Computed values

Task: estimate the RPBE result for Mo substituting for Al at the Σ11 (113)[1-10] symmetric tilt grain boundary in L12 Al3Sc (0.9 solute atoms per nm²) (remark: not checked against measurements).
Answer: minimum E_seg with respect to an equivalent bulk Al3Sc site (negative if bound) -0.03 eV

Q: What does r2SCAN+rVV10//rev-vdW-DF2 give for the reaction Si2H6* → 2 SiH3* on Ni/Si-terminated NiSi(111) precovered with 1.9 dmap per nm² (1.54 nm² cell, dmap: 1-dimethylamino-2-propoxide) (remark: the same calculation in rev-vdW-DF2 missed its lab check on clean surfaces' barriers; the layer has a lower arrangement that the search missed; the clean surface's cell may differ in width)?
A: The transition-state energy relative to that on the clean surface, both referenced to the gas phase is -0.08 eV.

Q: What does HSE06 on r2SCAN geometries give for an In atom (neighbours O at 2.06, 2.11, 2.17 and 2.24 Å; H at 1.88 Å; nearest metal Ga at 3.22 Å; 1.88 Å from the defect) at an O vacancy holding two H (charge 0; as two H on metals; the missing O was bonded to 4 In; nearest metals In at 2.2 Å, In at 2.2 Å, In at 2.3 Å, In at 2.4 Å and Ga at 3.7 Å) in amorphous indium-gallium oxide (2:1 In:Ga) (remark: such values missed their lab check, which had only other elements; a learned potential made the glass)?
A: The ¹¹⁵In NMR quadrupolar coupling parameter C_Q is 149 MHz and the electric field gradient asymmetry parameter is 0.58.

Q: What does HSE06 ΔSCF on r2SCAN+rVV10 geometries give for a Cl atom (bonded to Hf of the surface; accepting an H bond from O) of reacted AlCl3 (split into AlCl2 (on Hf and O) and Cl (on Hf)) on hydroxylated monoclinic HfO2(001), with 7.6 bridging OH per nm² (coverage 0.95 per nm²) (remark: not checked against measurements; other products may be lower)?
A: The Cl 2p3/2 core-electron binding energy shift (ΔCEBE) relative to Cl bound to Al in an isolated AlCl3 molecule is -3.77 eV.

Task: estimate the HSE06 result for Ga on Si's site next to interstitial Cr in diamond cubic Si [Fd-3m] (charge 0, spin 5/2, about C3v symmetry, nucleus: Si with 3 Si at 2.34 to 2.39 Å, 1 Ga at 2.47 Å and 1 Cr at 2.74 Å, 2.74 Å from the atom with the most spin, mean of 3 alike).
Answer: atomic spin population (Voronoi partitioning) 0.054 electrons, s-projected spin magnetization within the atom's PAW sphere -0.001 electrons, p contribution to the site's PAW-sphere spin magnetisation 0.008 electrons and d-orbital spin population in the atom's PAW sphere 0.004 electrons

Task: estimate the r2SCAN result for migration of the P interstitial in molybdenum silicide MoSi2 [I4/mmm] (P kick-out mechanism on the Si sublattice, rate-limiting saddle for [001] diffusion, 2 Si and 4 Mo around P, host Si relaxed off-site).
Answer: vibrational quantum of P for the lower of two modes orthogonal to the reaction coordinate (rigid host) 51 meV and energy ħω of the higher of the two P modes transverse to the diffusion path (frozen lattice) 60 meV

Q: What does r2SCAN give for an ordered alloy with Bi on 1 of 8 As sites in GaAs [F-43m] (neutral Ga8As7Bi cell of symmetry F-43m, in shear on (111) along [11-2], other stresses relaxed) (remark: not checked against measurements; earlier instabilities weren't tested)?
A: The ideal shear strength τ_max (first peak of true stress vs. strain) is 5.16 GPa, the γ_eng at τ_peak is 28 % and the ideal shear strength change (τ_alloy − τ_host)/τ_host is -18.7 %.

Task: estimate the rev-vdW-DF2//r2SCAN+rVV10 result for the reaction Mg* + 2 F* + 2 THF(g) → Mg vacancy + MgF2(THF)2(g) at a top Mg atom (originally bonded to 5 F) on MgF2(110) (1.58 nm² surface cell) (remark: not checked against measurements).
Answer: overall energy of reaction per atom etched 3.23 eV